Computed values

bare monoclinic HfO2(001), F atom (in BF2; bonded to B) of reacted BF3 (split into BF2 (on Hf and O) and F (on Hf)), coverage 0.95 per nm²; r2SCAN+rVV10 (remark: the surface is metastable, as it has a lower form; other products may be lower); F-B bond distance: 1.34 Å; vertical distance above the highest heavy atom of the adsorbate-free surface: 2.1 Å
GaN(10-10) (clean surface), F atom (bonded to B; one of 2 alike) of intact adsorbed BF3, coverage = 1.01/nm2; r2SCAN+rVV10 (remark: partly dissociated, with a bond stretched by over 18%); F-B bond distance: 1.36 Å; vertical distance above the highest heavy atom of the adsorbate-free surface: 2.2 Å